crystal & case & method & d(C–Li) of the new bond in the product [Å] \\
\hline
(100)-oriented LiF surface & ligand transfer F* + Al(C2H5)3 → C2H5* + AlF(C2H5)2, which hands C2H5 to a top Li atom (originally bonded to 5 F), 1.18 nm² cell & r2SCAN+rVV10 & 2.38 \\